First-principles data

wurtz-stannite CdCu₂S₄Si, As_S center (site 1 of 3), on 1 of 16 sublattice sites; DFT (r2SCAN) (remark: doubtful: the moment doesn't fit the electron count, so bands are partly filled on this k-mesh); net spin magnetization integrated over the cell: 0.885 μ_B; highest spin magnetic moment among all atomic sites: 0.144 μ_B
Ag₂AlF₆K [R-3, rhombohedral], Hg_Al center, on 1 of 4 sublattice sites; DFT (r2SCAN); net spin magnetization integrated over the cell: 1 μ_B; highest spin magnetic moment among all atomic sites: 0.161 μ_B
I₄KRb₂Tl [P2/m, monoclinic], V_Tl⁰ center, 32-atom simulation cell; DFT (LDA); net spin magnetization integrated over the cell: 0.992 μ_B; highest spin magnetic moment among all atomic sites: 0.091 μ_B
ordered Mg₀.₆₂₅Zn₀.₃₇₅O [R-3m, rhombohedral], Cu_Mg center (site 2 of 3), 6.67% Cu substitution; DFT (PBEsol); net spin magnetization integrated over the cell: 1 μ_B; highest spin magnetic moment among all atomic sites: 0.603 μ_B
Ca4LuB3O10 [Cm], Ge substituting for B (site 2 of 2), 1 in 6; r2SCAN+D3(BJ)-ATM; net spin magnetization integrated over the cell: 1 μ_B; highest spin magnetic moment among all atomic sites: 0.124 μ_B
GaO₆ScZn₃ [R3m, rhombohedral], V_Zn⁰ center (site 3 of 3), 33-atom simulation cell; DFT (PBEsol) (remark: doubtful: the moment doesn't fit the electron count, so bands are partly filled on this k-mesh); net spin magnetization integrated over the cell: 1.824 μ_B; highest spin magnetic moment among all atomic sites: 0.386 μ_B
AsCsH₂ [Cm, monoclinic], V_Cs⁰ center, 48-atom simulation cell; hybrid DFT (HSE06); net spin magnetization integrated over the cell: 1 μ_B
HgRb₆S₄ [P6₃mc, hexagonal], Al_Hg center, on 1 of 4 sublattice sites; DFT (LDA) (remark: doubtful: the moment doesn't fit the electron count, so bands are partly filled on this k-mesh); net spin magnetization integrated over the cell: 0.556 μ_B; highest spin magnetic moment among all atomic sites: 0.009 μ_B
InGa5AsSb5 [P3m1], neutral Sb vacancy (site 5 of 5), 36-atom cell; SCAN (remark: doubtful: the moment doesn't fit the electron count, so bands are partly filled on this k-mesh); net spin magnetization integrated over the cell: 0.532 μ_B; highest spin magnetic moment among all atomic sites: 0.051 μ_B
Br₄RaSr [R-3m, rhombohedral], Na_Sr center, on 1 of 4 sublattice sites; DFT (PBEsol) (remark: doubtful); net spin magnetization integrated over the cell: 0.312 μ_B; highest spin magnetic moment among all atomic sites: 0.023 μ_B
orthorhombic CuGeO₃, B_Ge center, on 1 of 8 sublattice sites; r2SCAN+rVV10 (remark: not the ground state); net spin magnetization integrated over the cell: 7 μ_B; highest spin magnetic moment among all atomic sites: 0.663 μ_B
BaCu3O4 [Cmmm], Li substituting for Cu (site 1 of 2), 16.7% Li; mBEEF; net spin magnetization integrated over the cell: 2 μ_B; highest spin magnetic moment among all atomic sites: 0.564 μ_B